{"compound": "SiO2 on Si0.75Ge0.25(001) pseudomorphic to Si", "system": "O atom (bonded to 2 Si at 1.64 to 1.65 Å with an angle of 152°; 1.5 Å from the defect's centre; 1.0 Å into the amorphous SiO2 from the interface) at a Ge vacancy (charge 0; 0.5 Å into the Si0.75Ge0.25 from the interface) in a stack", "method": "HSE06 ΔSCF", "remark": "atoms' shifts narrowly missed their lab check; one small model of the interface; the alloy is an ordered stand-in; atoms move off their sites", "E_B − ⟨E_B⟩ for O 1s (average taken inside the amorphous SiO2 without the defect) [eV]": -0.56}
{"compound": "InGaZnO4 (amorphous)", "system": "O atom (neighbours Ga at 1.89 Å (which has 4 O), Ga at 2.05 Å (5 O), In at 2.32 Å (5 O), In at 2.35 Å (5 O); 2.8 Å from the defect) at an O vacancy (charge 0; the missing O was bonded to 3 In and 1 Zn; nearest metals Zn at 1.6 Å, In at 1.6 Å, In at 2.3 Å, In at 2.5 Å and Ga at 3.6 Å)", "method": "HSE06 ΔSCF on r2SCAN geometries", "remark": "not checked against measurements; a learned potential made the glass", "E_B(O 1s) − ⟨E_B(O 1s, defect-free film)⟩ [eV]": 0.25}
{"compound": "amorphous Al2O3/amorphous In3GaZn2O8 heterostructure", "system": "O atom (bonded to 1 Zn at 1.89 Å and 2 In at 2.02 to 2.03 Å; 7.1 Å into the amorphous In3GaZn2O8 from the interface) in a stack", "method": "r2SCAN ΔSCF on HSE06 geometries", "remark": "atoms' shifts narrowly missed their lab check; one small model of the interface", "O 1s core-level shift with respect to the mean binding energy in the a-In3GaZn2O8 interior [eV]": -1.04}
{"compound": "α-cristobalite SiO2(101) slab terminated by 2.4 Me3SiO and 2.4 OH groups per nm² of surface", "system": "O atom (in O4Ru; bonded to Ru, and to C of the surface) of reacted RuO4 (turned into CH3O4Ru (with CH3 from the slab, on Si)), at a coverage of 0.61/nm²", "method": "HSE06 ΔSCF on r2SCAN+rVV10 geometries", "remark": "not checked against measurements; one of several forms of this termination; other products may be lower; less sure, as electrons probably drifted into a level that the hole pulls down", "O 1s core-level shift (CLS) from the line of O bound to Ru in gas-phase RuO4 [eV]": -1.95}
{"compound": "β-gallium sesquioxide", "space_group": "C2/m", "system": "substitutional Ge on the Ga site, charge +1, on the Ga site with 4 O at 1.84 to 1.87 Å, atom: O with 1 Ge at 1.78 Å and 3 Ga at 2.06 to 2.18 Å, 1.8 Å from the defect", "method": "HSE06 ΔSCF on r2SCAN geometries", "remark": "such values missed their lab check", "O 1s core-level shift relative to the same site in the perfect crystal [eV]": 0.86, "O 1s core-level shift with respect to the site-averaged pristine bulk value [eV]": 0.96}
{"compound": "rutile tin(IV) oxide", "space_group": "P42/mnm", "system": "substitutional Ni on the Sn site, charge 0, atom: O with 1 Ni at 1.93 Å and 2 Sn at 2.08 to 2.09 Å, 1.9 Å from the defect", "method": "HSE06 ΔSCF on r2SCAN geometries", "remark": "such values missed their lab check", "ΔE_B(O 1s) relative to the perfect crystal [eV]": -0.30}
{"compound": "α-aluminum(III) oxide", "space_group": "R-3c", "system": "defect pair of an O interstitial and an O interstitial, charge -2, atom: O with 4 Al at 1.86 to 1.91 Å and 5 O at 2.22 to 2.39 Å, part of the defect", "method": "PBEsol ΔSCF on r2SCAN geometries", "remark": "such values missed their lab check", "ΔE_B(O 1s) relative to the perfect crystal [eV]": -2.00}
{"compound": "β-Si3N4(0001) (6.0 NH2/nm², 6.0 NH/nm²)", "system": "O atom (bonded to C and Ti; accepting an H bond from N; one of 4 alike) of intact adsorbed Ti(OiPr)4, at a coverage of 0.67/nm²", "method": "r2SCAN ΔSCF on r2SCAN+rVV10 geometries", "remark": "not checked against measurements", "core-level O 1s binding-energy shift (relative to O bonded to C and Ti in gaseous Ti(OiPr)4) [eV]": -1.69, "initial-state part of the O 1s shift (relative to O bonded to C and Ti in gaseous Ti(OiPr)4) [eV]": -0.79, "final-state (screening) part of the O 1s shift (relative to O bonded to C and Ti in gaseous Ti(OiPr)4) [eV]": -0.90}
{"compound": "adsorbate-free Ir(111)", "system": "O atom (bonded to H and C) of intact adsorbed HCOOH, at a coverage of 0.98/nm²", "method": "PBEsol ΔSCF on r2SCAN+rVV10 geometries", "remark": "not checked against measurements", "O 1s BE shift (adsorbate-free surface WF added, ref. O bound to H and C in HCOOH gas) [eV]": -1.98}
{"compound": "adsorbate-free W(110)", "system": "O atom (in C5MoO5; bonded to C, and to 2 W of the surface) of the adsorbed product of the step Mo(CO)6 → Mo(CO)5* + CO*, at a coverage of 0.88/nm²", "method": "RPBE ΔSCF on r2SCAN+rVV10 geometries", "remark": "not checked against measurements; the product may have lower forms", "shift in oxygen 1s binding energy, referred to the vacuum level by adding the adsorbate-free surface's work function, from that of oxygen bonded to carbon in molybdenum hexacarbonyl vapor [eV]": -3.43}
{"compound": "4H-carborundum", "space_group": "P63mc", "system": "defect pair of a F interstitial defect and an O interstitial defect, 4H polytype, charge -1, on the C site with 4 Si at 1.88 to 1.90 Å, atom: O with 1 C at 1.43 Å and 2 Si at 1.63 to 1.91 Å, part of the defect", "method": "PBEsol ΔSCF on r2SCAN geometries", "remark": "such values missed their lab check", "O 1s core-level binding energy shift relative to substitutional O on the C site in charge state +2 [eV]": -2.42}
{"compound": "amorphous Al2O3 on amorphous InGaZn4O7", "system": "O atom (bonded to 3 Al at 1.81 to 2.02 Å; 4.3 Å from the defect's centre; 5.2 Å into the amorphous Al2O3 from the interface) at an O vacancy (charge +2; 5.1 Å into the amorphous Al2O3 from the interface) in a stack", "method": "HSE06 ΔSCF", "remark": "atoms' shifts narrowly missed their lab check; one small model of the interface; includes a wider rearrangement of the stack", "change in the same atom's O 1s binding energy on introducing the defect [eV]": 0.76}